Pt(CH₂CHCH₂)₂ + SiCl(CH₃)₃ → Pt(CH₂CHCH₂)Cl + Si(CH₂CHCH₂)(CH₃)₃ (gas-phase ligand exchange) was studied in ωB97M-V//ωB97X-D3(BJ) (remark: not checked against measurements; part of the path wasn't followed, so the barrier may be higher), where its singlet TS enthalpy at 298 K with respect to the isolated reactants (step 1 of 2) equals 95.1 kJ/mol.
Within HSE06, Al on Hf's site next to Ta on Hf's site in HfO2 [Pca21] (charge -1, spin 1/2, about C1 symmetry, nucleus: Ta with 7 O at 1.97 to 2.33 Å, part of the defect and with the most spin) (remark: transition-metal guests' couplings missed their lab check; much of the isotropic part may be the PAW potential's error; the PAW potential made test molecules' isotropic parts too large; the electron may be partly the host's own; the orbital term is left out, and may be large; the isotropic part lacks core polarization; in a test radical the isotropic part was over 25% off the all-electron value) is found to have a smallest-magnitude principal value of the ¹⁸¹Ta hyperfine coupling tensor of -394 MHz, an A(¹⁸¹Ta) principal component (intermediate in magnitude) of -429 MHz and a principal ¹⁸¹Ta hyperfine coupling constant (largest in magnitude) of -646 MHz.
An O vacancy with 2 La in place of Zr and Hf beside it (charge 0; 0.8 Å into the orthorhombic Hf0.5Zr0.5O2 from the interface; nearest its centre are La at 1.6 Å, O at 1.7 Å and La at 1.9 Å) in a stack of orthorhombic Hf0.5Zr0.5O2(100) on amorphous SiO2 was studied in PBEsol on HSE06 geometries (remark: atoms' shifts narrowly missed their lab check; one small model of the interface; the alloy is an ordered stand-in), where its defect-induced O 1s BE shift in the initial-state approximation (one atom, 1.7 Å from the defect center) equals 0.20 eV, its defect-induced O 1s BE shift in the initial-state approximation (one atom, 2.3 Å from the defect center) equals -0.19 eV, its defect-induced O 1s BE shift in the initial-state approximation (one atom, 2.4 Å from the defect center) equals 0.49 eV, its defect-induced O 1s BE shift in the initial-state approximation (one atom, 2.5 Å from the defect center) equals -0.14 eV, its defect-induced O 1s BE shift in the initial-state approximation (one atom, 2.7 Å from the defect center) equals -0.05 eV and its defect-induced Si 2p BE shift in the initial-state approximation (one atom, 3.0 Å from the defect center) equals 0.09 eV.
An O atom (bonded to 1 In and 3 Zn; 2.81 Å from the defect) at an O vacancy with one H 3.2 Å away (charge -1; as H on metal; the missing O was bonded to 4 Zn; the metals nearest to the vacant site are Zn at 1.5 Å, Zn at 1.6 Å, Zn at 2.0 Å, Zn at 2.7 Å and Zn at 3.2 Å) in amorphous indium zinc oxide with an atomic In:Zn ratio of 1:3 was studied in r2SCAN (remark: such values missed their lab check; a learned potential made the glass; it may ionize in a larger cell; metals trap two of the electrons, and in HSE06 such forms are almost never as stable as charge +1), where its ¹⁷O quadrupole coupling constant (C_Q) equals -2.10 MHz and its electric-field-gradient (EFG) asymmetry η equals 0.80.
Within LAK on r2SCAN geometries, a Zn atom (neighbours O at 1.93, 1.98 and 2.02 Å; H at 1.69 Å; nearest metal Zn at 2.86 Å; 1.69 Å from the defect) at an O vacancy holding one H (charge 0; as H on metal; the missing O was bonded to 1 Ga and 2 Zn; nearest metals Zn at 1.2 Å, Ga at 1.7 Å, Zn at 2.5 Å, Zn at 3.3 Å and Ga at 3.4 Å) in amorphous Ga-Zn oxide (Ga:Zn = 1:2) (remark: a learned potential made the glass; it may ionize in a larger cell; this form is never the stable one in HSE06) is found to have a site-projected s spin magnetisation (PAW sphere) of 0.017 electrons, a p-orbital spin population in the atom's PAW sphere of 0.028 electrons and a d component of the site-projected spin magnetisation (PAW sphere) of 0.013 electrons.
Within HISS, O vacancy with 2 added H atoms near the amorphous HfO₂/amorphous SiO₂ interface (in the amorphous SiO₂, 0.8 Å away from interface 1) (remark: one site in one model; a nearby site is lower; a lower state of another sort isn't counted; the passivant doesn't stay bonded at the defect; an unsure charge correction; not checked against measurements) is found to have a binding energy of 2 H relative to free atoms (positive = bound), with the Fermi level at the valence band maximum of amorphous HfO₂ of 10.96 eV.
The reaction Zn-O-H* + ZnEt2 → Zn-O-ZnEt* + C2H6 (next cycle's ligand exchange; following O-H* + ZnMe2 → O-ZnMe* + CH4 and then O-ZnMe* + H2O → O-Zn(OH)* + CH4; the grafted Zn is bonded to one O and one OH of the surface) on low-cristobalite SiO₂(101) carrying 4.9 single (Q³) SiOH groups per 100 Å² (calculated in a cell of 1.63 square nanometers) was studied in rev-vdW-DF2//r2SCAN+rVV10 (remark: not checked against measurements; the reference surface relaxed to a lower form), where its reactant adsorption energy (negative if bound) equals -0.57 eV, its net energy change from isolated reactants to isolated products equals -1.09 eV, its energy of reaction with all products still adsorbed, relative to the isolated reactants equals -1.09 eV and its desorption energy of the gas-phase product equals 0.01 eV.
A suspended (110)-oriented film, 0.21 nm in thickness, of cubic osmium monosilicide [#221] (conduction along [001] at 300 K, thickness of 1 atomic plane) was studied in r2SCAN (remark: not checked against measurements; magnetic here, unlike the bulk, perhaps spuriously), where its ballistic conductance per unit width G/W equals 3.31 G₀/nm, its area-specific ballistic conductance G_bal/A equals 1.23 ×10¹⁵ S/m², its bulk-normalized ballistic conductance per area equals 2.85, its σ/σ_bulk (same constant τ) equals 1.60 and its majority-spin fraction of the ballistic conductance equals 42 %.
Within TASK, a near-interfacial H_i defect in the SiO₂-on-Si(001) structure (model #2) (7.0 Å from interface 2 into the Si, q = +1: bonded to 2 Si, q = -1: bonded to 1 Si) (remark: one site in one model; a metastable level in HSE06; the same calculation in HSE06 missed its lab check) is found to have a +1/0 CTL with respect to the VBM of Si of 0.62 eV.
An O atom (of a hydroxyl; neighbours Ga at 1.87 Å (which has 4 O), In at 2.17 Å (5 O); H at 0.996 Å; 1.0 Å from the defect) at an O vacancy holding two H (charge +2; as one H on metal and a hydroxyl; the missing O was bonded to 1 Ga and 3 Zn; nearest metals Zn at 1.9 Å, Zn at 2.0 Å, Zn at 2.3 Å, Ga at 3.1 Å and Zn at 3.4 Å) in amorphous indium gallium zinc oxide with an atomic ratio of In:Ga:Zn = 2:1:3 was studied in HSE06 on r2SCAN geometries (remark: such values missed their lab check; a learned potential made the glass; the sign means little, as η is near 1), where its ¹⁷O quadrupole coupling constant (C_Q) equals -4.16 MHz and its electric-field-gradient (EFG) asymmetry η equals 0.93.
Within PBEsol ΔSCF on r2SCAN+rVV10 geometries, a Cl atom (bonded to Al) of intact adsorbed AlCl3 on bare m-ZrO₂(-111) surface (adsorbed at an areal density of 0.75/nm²) (remark: its lab check passed, but had no case like this; at best metastable, as a reacted form is lower) is found to have an E_B(Cl 2p3/2) (adsorbate-free surface E_vac = 0, calibrated to one experimental line) of 204.04 eV.
Within ωB97M-V/C-PCM//B3LYP-D4 with no outer waters, the aqueous-phase ligand exchange between [CrO₂(OH)₂] and C₂H₂O₄ yielding [CrO₂(C₂O₄)(H₂O)] + H₂O (ligand, in any protonation state: oxalate) (remark: not checked against measurements, and ωB97M-V/SMD's mean absolute error on binding constants is 9.3 log units) is found to have a log K value for the reaction at 25 °C of -5.8.
The point defect Nb_Y in monoclinic YAl₃N₄ [#8] (atomically ordered alloy) was studied in DD-RSH-CAM (remark: less sure for a partly filled d or f shell), where its (+/2+) CTL above the VBM equals 3.02 eV, its (+/2+) CTL below the CBM equals 1.24 eV, its (0/+) CTL above the VBM equals 3.58 eV and its (0/+) CTL below the CBM equals 0.67 eV.
Within r2SCAN+rVV10, the etch step (*O)2Si(OH)2 + H2O(g) → (*O)Si(OH)3 + *OH (H2O breaking the Si-O back bond; once the site has reacted with 1 H2O) on amorphous Si₂N₂O terminated with 1.7 NH₂, 3.4 OH and 3.4 NH groups per nm² (initial d(Si-O) = 1.60, 1.63, 1.63, 1.63 Å at the reacting Si, 1.60 Å bond broken, cell area 1.18 nm²) (remark: its edge-sharing tetrahedra may be unusually reactive; one patch of a glass that a learned potential made; one site of one small amorphous model; the surface is metastable, as it has a lower form) is found to have a length of the newly formed Si–O bond in the product of 1.62 Å and a length of the newly formed O–H bond in the product of 0.97 Å.
one S atom on freestanding h-BN monolayer with a V_B defect having its 3 rim sites occupied by substitutional O was studied in HSE06-D3(BJ) on r2SCAN+rVV10 geometries (remark: r2SCAN+rVV10 missed the one such barrier measured; bonds of the sheet break open; the atom probably desorbs more easily than it passes; partly strain, at r2SCAN+rVV10's lattice constant), where its activation barrier for migration from the landing site through the 2D layer equals 2.55 eV.
defect complex of an oxygen vacancy and an added sulfur atom near the a-Al₂O₃/a-In₃GaZn₂O₈ heterointerface (in the amorphous Al₂O₃, 0.4 Å away from interface 1) was studied in HSE06 (remark: one site in one model; the passivant doesn't stay bonded at the defect; its depth differs with its charge; this method missed its lab check), where its isotropic S-33 hyperfine coupling constant of the atom with the largest spin density, charge state +5 equals 25.7 MHz.
Within harmonic transition-state theory on r2SCAN+rVV10//rev-vdW-DF2, the reaction Ni(iPr-dad)2* → Ni(iPr-dad)* + iPr-dad* on Ni/Si-terminated NiSi(111) precovered with 1.3 N(CH3)2 per nm² (1.54 nm² cell, iPr-dad: 1,4-diisopropyl-1,4-diazabutadiene) (remark: the same calculation in rev-vdW-DF2 missed its lab check on clean surfaces' barriers; the barrier may be too high, as the path starts above the reactants' lowest state; DFT didn't follow the whole path; may be too fast, as any rise to the separated fragments isn't counted) is found to have a decadic logarithm of the forward rate coefficient in s⁻¹ at 200 °C of 6.3, a decadic logarithm of the forward rate coefficient in s⁻¹ at 300 °C of 7.2 and a decadic logarithm of the forward rate coefficient in s⁻¹ at 400 °C of 7.9.
Within LAK on r2SCAN geometries, ZnSe (space group F-43m) doped with 3.4×10²⁰ cm⁻³ Br occupying 1.56% of the Se sublattice (periodic neutral impurities, r2SCAN lattice of the undoped host, spin-orbit coupling neglected) (remark: the same calculation in HSE06 missed its lab check) is found to have an optical bandgap increase with E_F raised rigidly in the undoped host bands to give the same electron count of 0.876 eV, a rigid-band electron optical effective mass of the undoped host at equal carrier density of 0.312 m_e and an unscreened plasma frequency ħω_p (rigid-band model of the undoped host, same electron density) of 1.23 eV.
The Hᵢ–V_P center in gallium monophosphide (charge -1, spin 1/2, about Cs symmetry, nucleus: P with 4 Ga at 2.35 to 2.42 Å, 5.78 Å from the atom with the most spin, mean of 2 alike) was studied in HSE06 (remark: the isotropic part lacks core polarization), where its isotropic component of the phosphorus-31 hyperfine tensor equals 75.4 MHz and its ³¹P dipolar HFC A_dip (A∥ = A_iso + 2A_dip) equals 9.32 MHz.
Within r2SCAN, an O atom (bonded to 3 Ga and 1 Zn; 2.90 Å from the defect) at an O vacancy holding two H (charge +2; as one H on metal and a hydroxyl; the missing O was bonded to 3 Ga; nearest metals Ga at 1.9 Å, Ga at 2.0 Å, Ga at 2.1 Å, Zn at 3.0 Å and Ga at 3.1 Å) in amorphous gallium zinc oxide with an atomic Ga:Zn ratio of 5:1 (remark: not checked against measurements; a learned potential made the glass; without the cell's charged background, about 0.2 eV higher per unit of positive charge; with the core hole its sign may differ) is found to have an initial-state O 1s core-level shift (CLS) from the mean O binding energy in the defect-free film of 0.98 eV and an initial-state O 1s core-level binding energy shift relative to the same atom in the defect-free structure of 0.25 eV.
The V_Si–Ga_Si center in elemental silicon (minimum-energy configuration at every charge state) was studied in DD-r2SCAN (remark: the spin is unsure), where its (-/0) CTL above the VBM equals 0.62 eV, its pressure dependence of the (0/-1) level above E_V, d(E_T − E_V)/dP equals -2 meV/GPa and its pressure coefficient of the energy separation from the (0/-1) level up to the CBM equals -15 meV/GPa.
Cl transfer from adsorbed MoCl₅ to the Mo/Si-terminated tetragonal MoSi₂(110) surface to give MoCl₄* and Cl* was studied in r2SCAN+rVV10//rev-vdW-DF2 (remark: this method puts whole depositions too far uphill), where its reaction energy at infinite separation of the adsorbed species equals -0.57 eV.
Within rev-vdW-DF2, C in a subsurface interstitial site below the Si-terminated (011) face of RhSi in the MnP structure (lattice parameters ordered b < a < c, 1.3 atoms nm⁻² C, minimum-energy site at most 2.15 Å deep) is found to have a largest atomic displacement in the host lattice of 0.95 Å and a host-lattice strain energy of 2.21 eV.
Random substitution of ruthenium by nickel in hexagonal elemental ruthenium [#194] (N_defects/N_sites = 3.1/100) was studied in LDA on PBEsol geometries, where its g(E_F), electronic density of states per atom at the Fermi level equals 0.88 states/(eV atom).
NH₃-mediated Ti–O bond hydrolysis in Ti(OH)₃–OTi(OH)₃ (TiO₂ cluster model) in water (extra explicit H2O: 3, etchant: 1 mol/L, reaction type: hydrolysis) was studied in LC-ωPBE-D3(BJ)/SMD//B3LYP-D4 (remark: this method missed its lab check; includes the metal's uptake of water; the metal may hold too few waters; forms with a further bridge, which can be much lower, were left out), where its free energy change from the separate reactants to the Ti-O bond-breaking transition state at 25 °C equals 26.8 kJ/mol.
a free-standing Hf₀.₅Zr₀.₅O₂ slab (parent phase: non-polar orthorhombic Pbcn, orientation: (110), cation layers: 4) (indexed with a = 5.0 Å, b = 5.7 Å, c = 5.2 Å, alternating Hf/Zr layers, coverage of 3 H₂O per 39 Å² surface cell on each side) was studied in r2SCAN+rVV10 (remark: not checked against measurements; it may have no barrier to the lower form; some molecules are loosely bound and turn easily; sensitive to the arrangement of H; only metastable), where its mean d(M–O_3c) on the higher-E_vac face equals 2.10 Å, its average Bader charge of O bonded to 3 cations at the surface with the higher vacuum level equals -1.33 e, its average bond distance d_avg on the higher-vacuum-level face for OH coordinated by 1 cation equals 2.01 Å, its avg. Bader charge of 1-fold cation-coordinated OH on the slab face with higher E_vac equals -0.67 e, its avg. bond length of OH bound to 2 cations (higher-E_vac face) equals 2.15 Å and its average net Bader charge of OH with 2 cation neighbors at the higher-vacuum-level surface equals -0.70 e.
an O vacancy close to the SiO₂/Si₀.₂₅Ge₀.₇₅(001) interface, with unstrained Si₀.₂₅Ge₀.₇₅ (1.4 Å into the amorphous SiO2 from interface 1, total charge 0, reaction: Si-Si + H2 → Si-H + H-Si) was studied in HISS + transition-state theory with a kT/h prefactor (remark: one path at one site in one model; the reactants have a lower arrangement; not checked against measurements), where its common logarithm of the forward rate coefficient in s⁻¹, with zero-point correction, at 125 °C equals -22.8 and its common logarithm of the forward rate coefficient in s⁻¹, with zero-point correction, at 400 °C equals -8.0.
Within harmonic transition-state theory on RPBE//rev-vdW-DF2, the reaction CH2C* → CHC* + H* on Al/Cu-terminated θ-CuAl2(101) is found to have a log10 of the site-normalized backward rate constant in s⁻¹ at unit coverages, 300 °C of 6.6.
an N dangling bond backed by three Ga, with the N replaced by S, near the Si₃N₄/polar GaN interfaces (1.0 Å into the GaN from its (000-1) nitrogen-face interface with Si₃N₄ (interface 2)) was studied in HSE06 (remark: one site in one model; this method missed its lab check), where its isotropic N-14 hyperfine coupling constant of the atom with the largest spin density, charge state +1 equals 42.6 MHz.
Within r2SCAN ΔSCF on r2SCAN+rVV10 geometries, an N atom (bonded to 2 C and Zr) of intact adsorbed Zr(NMe2)4 on pristine tungsten (110) substrate (adsorbed at an areal density of 0.88/nm²) (remark: its lab check passed, but had no case like this; at best metastable, as a reacted form is lower; the hole is probably overscreened in this small cell; a charge-transfer final state, so the main line may lie higher) is found to have a N 1s core-level binding energy (CLBE, Fermi-level reference, aligned to one measured peak) of 398.17 eV.
Within TASK on r2SCAN geometries, diamond (Fd-3m) with 0.781% of the C atoms replaced by B (1.4×10²¹ cm⁻³) (periodic neutral impurities, r2SCAN lattice of the undoped host, spin-orbit coupling neglected) (remark: not checked against measurements) is found to have a folding-corrected band slope dE/dk at the Fermi surface relative to the undoped band's of 0.97, an unfolded-band spectral weight at k_F of 92 %, a projection of the band onto B atoms at the Fermi surface of 3.3 % and a projection of the pristine host band onto the atom the dopant replaces, at the Fermi surface of 0.8 %.
Within optB88-vdW//rev-vdW-DF2, the dissociation of adsorbed SiH₃Cl into adsorbed SiH₃ and adsorbed Cl on the Si-terminated (011) surface of IrSi (b < a < c setting) precovered with 19.1 Ir per nm² (1.57 nm² of surface per periodic cell) (remark: the same calculation in rev-vdW-DF2 missed its lab check on clean surfaces' barriers; the path may rise further; only an estimate, as no saddle converged; a reactant or product has no intact minimum; further bonds break past the saddle) is found to have a transition-state energy relative to the gas-phase reactant of -0.45 eV.